Relaxed structures from a DFT study of these cases:
- Si on Hf's site with added H near the interface of amorphous HfO2 on amorphous InGaZnO4
- Si on Hf's site near the interface of amorphous HfO2 on amorphous InGaZnO4

They can include metastable forms and reference structures, such as a clean host or a free molecule. Learned potentials proposed many of the starting structures, and made any amorphous part.

A periodic cell (Ga20Hf39In20O160SiZn20, charge +1, net moment 1 μB), relaxed in r2SCAN:
260
Lattice="11 0 0 0 11 0 0 0 26.3517" pbc="T T T"
O 7.918 1.027 0.06
O 6.082 8.391 0.105
In 1.733 9.305 0.274
O 4.396 5.699 0.443
O 5.184 0.092 0.478
Ga 0.879 4.333 0.721
O 3.464 8.27 0.673
In 9.561 2.152 0.921
O 10.363 5.573 0.855
Zn 5.228 2.027 1.022
O 0.223 7.947 1.131
O 7.637 9.789 1.535
Zn 6.984 7.507 1.616
O 7.19 5.439 1.692
In 4.841 9.591 1.845
In 1.881 1.054 1.931
In 9.7 9.564 1.879
O 0.739 10.304 1.863
O 0.738 2.847 1.988
O 1.844 5.382 1.981
Zn 7.271 0.612 2.075
O 3.655 2.171 2.216
Ga 9.005 5.523 2.237
In 3.646 6.614 2.203
O 8.799 7.473 2.305
O 6.632 2.447 2.356
Ga 0.674 6.788 2.509
O 9.254 0.866 2.666
O 9.225 3.674 2.653
O 5.359 7.771 2.785
Zn 2.962 3.795 2.916
Zn 6.191 4.235 2.927
O 3.191 10.466 2.851
O 1.999 7.86 3.142
O 5.839 10.892 3.412
O 4.503 4.933 3.476
O 10.459 5.946 3.64
Ga 1.596 9.646 3.607
Zn 4.211 0.951 3.748
In 0.098 3.857 3.804
Zn 8.133 2.481 3.867
O 10.336 9.324 3.947
O 1.204 0.674 4.106
O 7.642 6.035 4.513
In 9.11 7.637 4.527
In 10.175 0.417 4.625
O 1.991 4.035 4.585
In 5.768 7.24 4.763
Ga 6.817 10.429 4.874
O 6.745 3.319 5.032
O 3.649 6.889 4.992
O 7.277 8.7 4.995
O 10.168 2.695 5.226
O 8.15 0.73 5.252
O 3.714 1.766 5.413
O 2.034 9.509 5.461
In 3.626 4.872 5.562
Ga 7.247 4.867 5.88
In 1.972 0.708 6.125
Zn 5.403 2.221 6.078
Ga 2.966 8.09 6.16
O 5.62 5.656 6.317
O 5.958 0.154 6.356
O 9.892 7.605 6.478
O 10.931 10.843 6.544
O 4.719 8.575 6.722
Zn 0.342 8.904 6.803
Ga 10.564 3.171 6.972
Ga 7.709 1.047 7.11
O 0.038 4.886 7.418
O 8.321 4.955 7.367
O 1.784 7.569 7.456
Ga 4.828 10.233 7.505
O 3.232 4.579 7.576
Ga 9.704 6.203 7.616
O 0.926 2.03 7.666
O 6.418 2.313 7.734
Zn 5.532 7.052 7.691
O 9.139 2.246 7.782
O 3.098 10.841 7.757
Zn 1.695 5.722 8.081
O 8.446 10.706 8.147
In 10.359 0.553 8.521
O 7.186 7.341 8.625
In 7.729 3.57 8.937
O 0.525 9.722 8.911
O 5.727 10.497 9.064
Zn 1.922 2.459 9.22
Ga 4.164 4.635 9.239
O 4.484 6.569 9.227
In 7.529 9.239 9.244
O 10.19 6.84 9.326
Ga 2.322 10.133 9.306
Zn 5.484 1.492 9.444
O 3.848 2.764 9.577
O 6.025 4.54 9.956
O 3.6 9.032 10.012
O 2.408 5.501 10.056
Ga 10.816 8.46 10.092
O 7.19 2.017 10.335
O 9.213 4.066 10.298
O 2.083 0.612 10.363
In 6.289 6.649 10.493
Ga 3.109 7.258 10.505
O 10.013 1.095 10.583
O 9.195 9.2 10.675
Ga 9.637 5.765 10.792
O 1.097 2.973 10.943
O 1.352 8.051 11.046
O 6.452 8.836 11.079
Ga 4.907 9.921 11.109
O 5.058 0.759 11.31
In 8.189 0.508 11.396
O 8.13 6.521 11.491
Zn 0.619 0.536 11.627
In 3.379 1.919 11.571
Ga 1.666 4.603 11.6
Zn 6.675 3.174 11.826
O 0.121 5.563 11.824
O 4.501 6.802 11.849
In 10.023 3.04 11.995
O 3.369 3.977 12.129
In 8.462 8.408 12.615
O 0.19 9.938 12.599
Ga 4.392 5.274 12.83
O 4.233 9.479 12.788
O 7.951 2.054 12.911
Ga 0.939 8.285 12.957
O 5.993 4.384 13.127
O 7.92 10.44 13.137
O 10.943 1.635 13.27
O 9.286 4.58 13.262
O 2.79 1.144 13.397
O 1.932 6.734 13.387
Zn 5.433 8.197 13.449
O 10.257 7.529 13.49
O 1.142 4.015 13.622
Zn 7.641 5.579 13.553
O 7.08 7.417 13.793
Zn 10.412 10.814 14.048
Hf 10.909 5.619 14.05
Zn 3.271 10.362 14.152
Hf 1.563 2.284 14.466
Hf 7.484 1.013 14.623
O 4.105 5.56 14.655
O 1.798 8.941 14.727
O 5.787 2.189 15.127
Hf 2.851 7.18 15.159
O 4.639 8.212 15.308
O 9.082 0.141 15.415
Hf 5.254 4.094 15.444
O 0.762 0.419 15.508
O 7.131 4.903 15.52
O 9.74 5.258 15.691
O 8.643 2.682 15.773
O 3.294 2.894 15.831
O 1.342 5.936 15.809
O 6.167 10.775 15.75
O 3.334 10.784 16.064
O 0.587 2.808 16.209
Si 8.529 4.304 16.166
Hf 4.683 1.147 16.577
Hf 10.161 1.367 16.603
Hf 5.838 8.965 16.714
Hf 1.332 9.823 16.699
O 7.527 7.981 16.89
O 2.47 7.913 17.142
O 10.794 8.21 17.089
O 5.361 4.297 17.403
Hf 2.021 3.362 17.602
Hf 0.85 6.585 17.631
O 0.15 4.42 17.739
O 8.303 4.539 17.78
O 10.559 10.677 17.754
O 5.13 7.382 17.95
O 6.005 1.458 18.077
Hf 9.036 8.693 18.111
Hf 6.699 6.079 18.192
O 9.377 1.957 18.336
O 3.588 2.131 18.263
O 5.109 9.937 18.439
O 2.265 10.26 18.373
O 2.304 5.18 18.635
O 8.008 10.347 18.564
O 1.155 2.062 18.81
Hf 3.574 8.505 19.014
Hf 5.303 3.163 19.209
O 8.156 7.131 19.186
Hf 9.886 3.729 19.258
O 10.642 6.025 19.284
Hf 9.719 0.363 19.633
O 1.645 7.694 19.597
Hf 2.623 0.808 19.723
O 5.873 5.267 19.75
Hf 6.379 0.208 19.761
O 10.033 8.924 19.913
O 6.911 2.486 20.222
O 4.634 1.236 20.397
O 8.622 4.719 20.398
Hf 1.448 5.7 20.457
O 0.549 0.125 20.619
O 3.039 9.873 20.613
O 0.437 4.017 20.745
O 4.255 7.547 20.652
O 9.739 2.177 20.757
O 4.179 3.784 20.793
O 8.162 0.121 20.923
Hf 9.281 6.59 20.899
Hf 0.792 9.091 21.043
O 2.323 1.946 21.432
O 6.032 9.851 21.425
Hf 4.702 5.681 21.612
O 0.188 6.967 21.72
Hf 7.644 3.529 21.787
Hf 0.422 2.195 21.886
O 7.993 7.76 21.867
O 2.584 5.897 22.045
O 6.542 5.162 22.286
Hf 4.217 9.183 22.265
Hf 4.181 2.298 22.35
Hf 7.944 9.722 22.394
O 10.134 9.506 22.547
O 2.099 8.652 22.583
O 4.084 0.184 22.843
O 8.967 5.466 22.77
O 6.224 2.416 22.888
O 5.124 7.338 23.079
O 4.188 4.255 23.226
O 8.784 2.808 23.302
O 0.638 0.774 23.453
O 0.455 3.361 23.525
Hf 1.556 6.954 23.495
Hf 7.268 6.672 23.555
O 8.541 0.047 24.004
O 7.265 8.718 24.099
O 3.299 2.08 24.311
Hf 9.72 4.38 24.37
Hf 10.429 10.384 24.379
O 3.989 9.224 24.495
O 6.145 0.282 24.583
Hf 7.341 1.963 24.599
O 0.111 5.993 24.586
O 2.975 6.323 24.719
Hf 4.144 0.2 24.884
O 5.923 5.819 24.9
O 0.643 8.592 24.895
Hf 1.227 2.026 25.01
Hf 4.014 4.327 25.195
O 8.543 6.307 25.175
Hf 4.617 7.397 25.335
O 8.245 3.594 25.619
O 5.582 3.057 25.75
Hf 7.3 9.993 25.788
O 10.81 0.767 25.912
O 10.762 3.303 25.925
Hf 10.174 7.247 25.872
O 9.317 9.211 25.903
O 2.271 3.667 26.018
O 2.395 0.355 26.119
Zn 6.837 4.775 26.275

A periodic cell (Ga20Hf39In20O160SiZn20, charge +1, net moment 1 μB), relaxed in r2SCAN:
260
Lattice="11 0 0 0 11 0 0 0 26.3517" pbc="T T T"
O 7.995 1.046 0.068
O 6.176 8.384 0.113
In 1.828 9.288 0.293
O 4.512 5.689 0.431
O 5.296 0.063 0.452
Ga 0.947 4.341 0.706
O 3.562 8.253 0.655
O 10.405 5.555 0.783
In 9.631 2.141 0.936
Zn 5.317 2.009 0.993
O 0.3 7.911 1.121
O 7.729 9.793 1.53
Zn 7.042 7.476 1.621
O 7.256 5.42 1.685
In 4.933 9.569 1.831
In 1.938 1.033 1.911
In 9.77 9.499 1.877
O 0.801 10.27 1.868
O 0.831 2.846 1.979
O 1.914 5.392 1.951
Zn 7.354 0.599 2.094
O 3.72 2.147 2.163
Ga 9.083 5.504 2.181
In 3.741 6.589 2.186
O 8.853 7.44 2.309
O 6.682 2.414 2.373
Ga 0.76 6.785 2.522
O 9.29 3.664 2.622
O 9.312 0.878 2.703
O 5.434 7.75 2.8
O 3.265 10.463 2.802
Zn 3.003 3.768 2.852
Zn 6.282 4.208 2.933
O 2.093 7.856 3.121
O 4.565 4.873 3.44
O 5.905 10.852 3.4
O 10.529 5.921 3.613
Ga 1.7 9.638 3.585
Zn 4.301 0.955 3.694
In 0.141 3.821 3.786
Zn 8.225 2.458 3.893
O 10.368 9.254 3.947
O 1.24 0.637 4.089
O 2.034 4.005 4.532
O 7.676 5.977 4.548
In 9.154 7.567 4.538
In 10.208 0.335 4.618
In 5.827 7.192 4.794
O 3.723 6.833 4.935
Ga 6.851 10.358 4.872
O 6.807 3.275 5.04
O 7.33 8.638 5.007
O 10.163 2.655 5.181
O 8.181 0.641 5.277
O 3.776 1.759 5.357
O 2.163 9.496 5.414
In 3.688 4.808 5.487
Ga 7.276 4.815 5.921
In 2.048 0.66 6.072
Zn 5.463 2.148 6.052
Ga 3.009 8.024 6.096
O 5.949 0.035 6.354
O 5.649 5.604 6.364
O 9.896 7.496 6.516
O 10.976 10.71 6.508
O 4.737 8.457 6.777
Zn 0.361 8.783 6.81
Ga 10.6 3.078 6.928
Ga 7.689 0.903 7.122
O 1.79 7.444 7.318
O 8.38 4.87 7.389
O 0.981 1.949 7.532
O 3.257 4.495 7.486
O 0.058 4.769 7.486
Ga 4.819 10.137 7.519
O 6.439 2.195 7.719
Ga 9.753 6.106 7.667
O 3.102 10.789 7.728
O 9.183 2.138 7.753
Zn 5.487 6.951 7.81
Zn 1.741 5.638 8.055
O 8.399 10.548 8.137
In 10.355 0.372 8.431
O 7.079 7.262 8.821
In 7.859 3.418 8.898
O 0.488 9.508 8.863
Ga 4.378 4.482 8.978
Zn 1.932 2.361 9.111
O 5.662 10.424 9.117
Ga 2.248 10.078 9.245
O 4.369 6.364 9.324
O 10.079 6.708 9.448
In 7.445 9.181 9.379
Zn 5.453 1.461 9.463
O 3.852 2.78 9.548
O 6.158 4.491 9.582
O 3.502 8.939 9.912
O 2.002 5.665 10.041
Ga 10.733 8.404 10.168
O 2.006 0.554 10.263
O 7.171 1.937 10.29
O 10.085 0.932 10.385
Ga 2.943 7.236 10.518
In 6.163 6.497 10.637
O 9.109 9.097 10.723
O 1.183 2.889 10.835
O 8.791 4.021 10.786
Ga 9.451 5.739 10.912
Ga 4.776 9.953 11.011
O 1.219 8.011 11.178
O 6.277 8.755 11.193
O 4.879 0.8 11.261
In 8.373 0.712 11.415
Ga 1.441 4.583 11.418
In 3.211 1.989 11.528
Zn 0.568 0.631 11.641
Zn 6.82 3.397 11.583
O 8.052 6.549 11.772
O 4.201 6.919 11.913
O 10.785 5.207 12.112
O 3.033 4.026 12.301
O 5.947 4.926 12.315
O 0.019 9.959 12.569
In 8.419 8.494 12.709
O 4.023 9.578 12.666
In 9.74 3.361 12.787
Ga 4.185 5.315 12.778
O 7.817 2.275 12.962
Ga 0.816 8.354 13.035
O 7.905 10.588 13.064
O 2.422 1.124 13.233
O 10.621 1.573 13.235
Zn 5.282 8.292 13.221
O 1.703 6.66 13.516
Zn 7.214 5.879 13.617
O 10.172 7.536 13.572
O 6.946 7.755 14.032
Zn 3.1 10.435 14.029
Zn 10.059 10.753 13.989
O 0.543 3.838 14.083
O 9.035 4.795 14.435
Hf 0.035 5.779 14.43
Hf 7.263 1.019 14.61
Hf 1.326 2.069 14.617
O 4.106 5.562 14.596
O 1.745 8.911 14.691
O 6.627 4.496 14.949
O 4.539 8.223 15.11
Hf 2.846 7.184 15.174
O 5.487 2.012 15.277
O 0.382 0.222 15.38
O 8.754 0.049 15.484
Hf 4.75 3.887 15.572
O 6.067 10.624 15.586
O 8.361 2.567 15.73
O 2.87 3.086 15.688
Si 8.059 4.19 15.668
O 2.998 0.043 15.874
O 1.581 5.753 15.907
O 10.143 6.387 16.276
Hf 5.925 8.75 16.407
O 0.549 2.339 16.481
Hf 9.886 1.265 16.665
Hf 1.295 9.88 16.657
Hf 4.692 0.708 16.782
O 7.667 8 16.952
O 7.975 4.888 17.118
O 2.449 7.961 17.099
O 10.843 8.363 17.17
O 5.054 4.223 17.411
Hf 1.909 3.427 17.576
O 0.087 4.436 17.631
Hf 0.734 6.523 17.618
O 5.224 7.352 17.792
O 4.914 9.906 17.846
O 10.494 10.724 17.83
O 6.028 1.418 18.153
O 3.514 2.051 18.173
Hf 6.867 6.211 18.229
Hf 9.078 8.827 18.184
O 2.242 10.387 18.326
O 9.402 2.04 18.444
O 2.278 5.236 18.648
O 8.023 10.467 18.715
Hf 3.59 8.547 18.899
O 1.14 2.356 19.115
Hf 5.284 3.168 19.184
Hf 10.283 3.725 19.326
O 8.262 7.221 19.275
O 10.738 6.113 19.402
O 1.713 7.821 19.635
Hf 2.654 0.877 19.747
O 5.946 5.225 19.667
Hf 9.827 0.439 19.752
Hf 6.585 0.436 19.942
O 10.076 9.126 19.971
O 6.961 2.509 20.233
O 8.717 4.663 20.198
O 4.681 1.31 20.39
Hf 1.575 5.832 20.464
O 4.379 7.567 20.515
O 3.273 9.939 20.489
O 0.689 0.18 20.661
O 4.206 3.824 20.773
O 9.872 2.244 20.874
O 0.548 4.178 20.948
Hf 9.393 6.494 20.924
O 8.305 0.274 21.1
Hf 0.837 9.132 21.07
O 6.186 9.901 21.385
O 2.446 1.962 21.518
Hf 4.818 5.711 21.529
Hf 7.844 3.546 21.754
O 0.274 7.061 21.778
O 8.176 7.758 21.911
Hf 0.567 2.278 21.962
O 2.733 6.008 22.046
O 6.669 5.184 22.196
Hf 4.344 9.212 22.181
Hf 4.295 2.346 22.358
Hf 8.083 9.718 22.426
O 2.236 8.732 22.538
O 10.241 9.55 22.593
O 9.074 5.339 22.681
O 4.209 0.195 22.818
O 6.367 2.458 22.858
O 5.247 7.351 22.988
O 4.304 4.284 23.206
O 8.912 2.805 23.344
O 0.724 0.81 23.497
Hf 7.338 6.676 23.506
Hf 1.679 7.029 23.49
O 0.602 3.398 23.607
O 8.633 0.036 24.059
O 7.317 8.733 24.091
O 3.414 2.094 24.325
Hf 9.819 4.389 24.402
Hf 10.527 10.415 24.427
O 0.23 6.018 24.55
O 4.112 9.216 24.455
O 6.237 0.318 24.569
Hf 7.434 1.999 24.595
O 3.082 6.343 24.719
Hf 4.243 0.191 24.855
O 6.015 5.836 24.867
O 0.757 8.617 24.895
Hf 1.337 2.027 25.052
O 8.666 6.31 25.067
Hf 4.089 4.344 25.172
Hf 4.724 7.415 25.311
O 8.318 3.629 25.63
O 5.667 3.076 25.742
Hf 10.272 7.252 25.828
Hf 7.377 10.017 25.787
O 10.835 3.28 25.94
O 9.402 9.197 25.903
O 10.919 0.762 25.976
O 2.357 3.686 26.024
O 2.496 0.331 26.11
Zn 6.864 4.766 26.273

A periodic cell (Ga20Hf39In20O160SiZn20, charge +2), relaxed in r2SCAN:
260
Lattice="11 0 0 0 11 0 0 0 26.3517" pbc="T T T"
O 7.825 0.985 0.105
O 6.023 8.379 0.131
In 1.694 9.299 0.236
O 4.355 5.697 0.442
O 5.143 0.094 0.468
Ga 0.862 4.337 0.724
O 3.411 8.253 0.675
In 9.486 2.18 0.891
O 10.342 5.577 0.875
Zn 5.179 2.035 1.008
O 0.188 7.954 1.131
Zn 6.965 7.53 1.63
O 7.576 9.774 1.578
O 7.157 5.441 1.715
In 4.793 9.576 1.82
In 1.86 1.057 1.91
In 9.691 9.587 1.857
O 0.741 10.301 1.858
Zn 7.22 0.611 2.037
O 0.748 2.868 2.009
O 1.828 5.389 1.983
O 3.635 2.168 2.215
Ga 8.984 5.523 2.246
In 3.627 6.608 2.23
O 6.634 2.444 2.321
O 8.77 7.479 2.289
Ga 0.654 6.795 2.497
O 9.215 0.854 2.637
O 9.207 3.674 2.662
O 5.337 7.777 2.798
Zn 2.92 3.786 2.917
O 3.193 10.466 2.865
Zn 6.187 4.22 2.961
O 1.979 7.857 3.152
O 5.851 10.93 3.374
O 4.484 4.898 3.471
O 10.432 5.96 3.635
Ga 1.597 9.645 3.604
Zn 4.197 0.958 3.742
In 0.086 3.873 3.807
Zn 8.15 2.467 3.873
O 10.311 9.335 3.927
O 1.21 0.66 4.104
O 7.636 6.055 4.517
In 9.108 7.651 4.527
In 10.187 0.414 4.619
O 1.974 4.044 4.604
In 5.76 7.259 4.779
Ga 6.833 10.447 4.837
O 6.742 3.338 4.995
O 3.642 6.857 4.981
O 7.279 8.718 4.972
O 8.166 0.746 5.237
O 10.185 2.688 5.228
O 3.72 1.79 5.405
O 2.03 9.489 5.466
In 3.639 4.841 5.562
Ga 7.253 4.875 5.876
In 1.99 0.703 6.126
Zn 5.424 2.209 6.063
Ga 2.968 8.065 6.149
O 5.962 0.166 6.305
O 5.623 5.65 6.325
O 9.924 7.604 6.462
O 10.948 10.841 6.543
O 4.739 8.556 6.673
Zn 0.369 8.903 6.804
Ga 10.622 3.152 6.969
Ga 7.747 1.033 7.105
O 0.06 4.87 7.45
O 8.344 4.956 7.353
O 1.809 7.539 7.467
Ga 4.862 10.216 7.459
O 3.257 4.53 7.593
Ga 9.732 6.202 7.596
O 0.985 2.02 7.664
O 6.458 2.302 7.713
Zn 5.571 7.065 7.689
O 3.136 10.825 7.742
O 9.182 2.251 7.792
Zn 1.736 5.693 8.071
O 8.493 10.692 8.126
In 10.401 0.544 8.525
O 7.212 7.351 8.637
In 7.778 3.561 8.912
O 0.586 9.718 8.927
O 5.791 10.478 8.987
Zn 1.983 2.488 9.233
Ga 4.242 4.634 9.211
O 4.491 6.586 9.2
O 10.154 6.839 9.316
In 7.57 9.251 9.26
Ga 2.379 10.153 9.312
Zn 5.574 1.437 9.428
O 3.927 2.768 9.645
O 6.075 4.577 9.893
O 3.642 9.041 10.037
O 2.499 5.469 10.113
Ga 10.858 8.436 10.091
O 7.222 2.025 10.328
O 2.183 0.66 10.362
In 6.298 6.665 10.495
Ga 3.143 7.257 10.498
O 10.078 1.066 10.565
O 8.985 4.085 10.551
O 9.249 9.198 10.691
O 0.953 3.11 10.774
Ga 9.568 5.801 10.799
O 1.403 8.052 11.044
O 6.486 8.816 11.093
Ga 4.933 9.837 11.192
O 5.218 0.641 11.295
In 8.255 0.562 11.408
Ga 1.595 4.64 11.537
Zn 0.689 0.56 11.586
In 3.585 1.811 11.574
O 8.107 6.581 11.566
Zn 7.005 3.344 11.783
O 0.098 5.771 11.756
O 4.497 6.737 11.836
In 10.13 3.061 12.138
O 3.28 3.78 12.411
In 8.506 8.514 12.649
O 0.327 10.002 12.637
Ga 4.393 5.196 12.8
O 8.236 2.143 12.885
O 4.213 9.424 12.856
Ga 1.018 8.349 12.975
O 6.08 4.442 13.056
O 0.336 1.686 13.226
O 7.939 10.521 13.157
O 1.017 4.162 13.347
O 9.358 4.705 13.348
O 3.006 1.097 13.442
Zn 7.695 5.684 13.545
O 1.918 6.775 13.451
O 10.289 7.652 13.524
Zn 5.422 8.172 13.548
O 7.114 7.498 13.815
Hf 10.969 5.772 14.024
Hf 1.996 2.646 14.187
Zn 10.892 10.973 14.187
Zn 3.262 10.327 14.309
O 4.188 5.572 14.614
Hf 7.755 1.043 14.667
O 1.845 8.908 14.835
O 6.072 2.285 15.104
Hf 2.858 7.126 15.277
O 9.415 0.35 15.411
Hf 5.452 4.176 15.378
O 4.645 8.143 15.352
O 7.335 4.97 15.458
O 3.568 2.981 15.713
O 1.45 5.629 15.696
O 0.951 0.179 15.805
O 0.94 2.71 15.829
O 8.968 2.837 15.81
O 6.532 10.861 15.844
O 9.89 5.506 15.859
O 3.99 10.646 16.098
Si 8.696 4.404 16.223
Hf 4.895 1.314 16.522
Hf 10.513 1.498 16.741
Hf 5.693 9.168 16.747
Hf 1.037 9.507 16.87
O 7.349 8.046 16.962
O 10.557 7.978 17.073
O 2.223 7.696 17.17
O 5.484 4.359 17.35
Hf 2.028 3.335 17.441
Hf 0.402 6.12 17.356
O 0.012 4.012 17.669
O 8.317 4.641 17.799
O 4.956 7.419 17.918
O 10.41 10.485 17.857
O 6.027 1.488 18.122
Hf 8.914 8.683 18.147
O 3.602 2.22 18.21
Hf 6.575 6.176 18.159
O 2.282 10.134 18.271
O 1.149 1.759 18.353
O 9.348 1.889 18.356
O 2.1 5.157 18.491
O 5.086 9.899 18.606
O 7.901 10.336 18.675
Hf 3.448 8.44 19.014
Hf 5.281 3.225 19.204
O 8.024 7.138 19.21
Hf 9.793 3.729 19.259
O 10.535 5.982 19.271
Hf 9.574 0.354 19.65
Hf 2.587 0.745 19.607
O 5.748 5.333 19.727
Hf 6.28 0.171 19.821
O 1.607 7.75 19.756
O 9.916 8.76 20
O 6.848 2.567 20.255
Hf 1.343 5.718 20.334
O 4.567 1.247 20.371
O 8.559 4.759 20.445
O 0.455 0.113 20.551
O 0.445 3.929 20.636
O 2.953 9.905 20.608
O 4.199 7.574 20.693
O 9.654 2.183 20.793
O 4.114 3.793 20.765
Hf 9.213 6.649 20.869
O 8.059 0.144 21.005
Hf 0.706 9.086 21.069
O 2.251 1.906 21.297
O 5.953 9.844 21.496
Hf 4.614 5.688 21.592
O 0.1 6.911 21.748
Hf 0.369 2.18 21.846
Hf 7.597 3.571 21.815
O 7.903 7.754 21.908
O 2.492 5.862 21.968
Hf 4.097 2.291 22.289
O 6.446 5.171 22.293
Hf 4.125 9.172 22.256
Hf 7.866 9.717 22.434
O 2.021 8.627 22.605
O 10.042 9.512 22.578
O 3.998 0.188 22.829
O 8.866 5.446 22.826
O 6.134 2.417 22.907
O 5.046 7.335 23.116
O 4.099 4.247 23.192
O 0.587 0.761 23.448
O 8.686 2.808 23.358
Hf 1.485 6.888 23.427
O 0.372 3.35 23.5
Hf 7.207 6.655 23.56
O 8.463 0.032 24.063
O 7.2 8.693 24.143
O 3.222 2.091 24.273
Hf 9.658 4.368 24.389
Hf 10.374 10.386 24.39
O 3.911 9.234 24.513
O 6.074 0.263 24.572
Hf 7.232 1.97 24.602
O 0.045 5.987 24.594
O 2.919 6.296 24.702
Hf 4.071 0.215 24.858
O 5.842 5.782 24.906
O 0.558 8.604 24.902
Hf 1.164 2.038 24.989
Hf 3.963 4.314 25.153
O 8.465 6.289 25.231
Hf 4.537 7.392 25.317
O 5.534 3.037 25.728
O 8.209 3.55 25.703
Hf 7.235 9.978 25.779
O 10.738 0.792 25.918
O 10.737 3.32 25.935
Hf 10.121 7.241 25.882
O 2.239 3.659 26.013
O 9.254 9.217 25.954
O 2.341 0.369 26.111
Zn 6.815 4.802 26.282
